Ti3TaTl2C2 (P3m1, trigonal), under 6 GPa pressure
functional: hybrid DFT (HSE06)
density of states within about 0.2 eV of the Fermi level: 0.242 states/eV per atom

Co4CuPt3 (Cm, monoclinic)
functional: DFT (r2SCAN)
density of states within about 0.2 eV of the Fermi level: 0.626 states/eV per atom
spin polarisation near the Fermi level: -56.89 %
largest spin moment on one atom: 2.060 μB

BeHgSi2As4 (I-4, tetragonal)
functional: HSE12s
calculated smallest direct gap: 1.879 eV
hole mass (harmonic mean over directions): 0.204 m_e

HfNbPtS6 (P3m1, trigonal), under biaxial strain of -3% in the (0001) plane
functional: r²SCAN+D3(BJ)
calculated band gap: 0.00 eV

Sc5Ag4Zn (P4/mmm, tetragonal), -4.5% uniaxial deformation along [110], cell otherwise fixed
functional: DFT (r2SCAN)
density of states within about 0.2 eV of the Fermi level: 0.714 states/eV per atom
uniaxial stress, positive in tension: -7.175 GPa

PtAu3Pd3Al (C2/c)
functional: PET-OMat-S (machine-learned potential)
formation energy: -0.31 eV/atom

Sr2CoGa2O6 (C2/m, monoclinic)
functional: DFT (r2SCAN)
density: 5.119 g/cm³
mean distance to the nearest neighbour: 1.931 Å
lattice constant a: 9.518 Å
lattice constant b: 5.822 Å
lattice constant c: 6.059 Å
β of the conventional cell: 114.9 °

Sc8AsP5Se2 (Immm, orthorhombic)
functional: DFT (r2SCAN)
density of states within about 0.4 eV of the Fermi level: 0.253 states/eV per atom

La3Y5ScGa6 (F222, orthorhombic)
functional: MACE-MPA-0 (machine-learned potential)
volume: 27.4 Å³/atom

CdHg3S4 (R3m, rhombohedral), uniaxial strain ∥ [1-100]: +1.6%
functional: PBEsol+D3(BJ)
calculated band gap: 0.00 eV

Ca3RhCu (P21/m, monoclinic), under biaxial strain of -1.6% in the (100) plane
functional: DFT (PBEsol)
volume: 23.3 Å³/atom

NbWMn4 (P-3m1)
functional: vdW-DF3-opt1
remark: doubtful: the average over energy may be far from the value at the Fermi level itself, and can even change the other way
density of states within about 0.4 eV of the Fermi level: 1.387 states/eV per atom

TiW3S7Te (P3m1, trigonal)
functional: HSE06+D3(BJ)
volume: 17.7 Å³/atom

PbHgSSe (P3m1, trigonal)
functional: hybrid DFT (HSE06)
formation energy: -0.29 eV/atom

Ni4Au3In3 (P2/m)
functional: DFT (PBEsol)
remark: without LO-TO splitting
highest zone-center phonon frequency: 233 cm-1

YRu3AlSn (P-6m2, hexagonal)
functional: DFT (r2SCAN)
density of states within about 0.4 eV of the Fermi level: 1.047 states/eV per atom